First-principles data

| Formula | Space group | Functional | Electron–phonon contribution to dE_g/dT near 300 K (r2SCAN phonons, no thermal expansion) [meV/K] |
|---|---|---|---|
| wurtzite BeO | P6_3mc | r2SCAN meta-GGA | -0.401 |
| rock-salt CaSe | - | r2SCAN meta-GGA | -0.303 |